Simulation summary

Crystal	Symmetry	Case	Functional	Remark	E_f [eV]
B3P2As	P3m1	neutral P vacancy (site 1 of 2), 24-atom cell, from the pure elements	PBEsol+D3(BJ)	doubtful: it includes the strain energy of another functional's geometry	5.29